DFT results

Task: estimate the r2SCAN+rVV10 result for Ge2 Se7 W1 in C2.
Answer: volume 27.5 Å^3/atom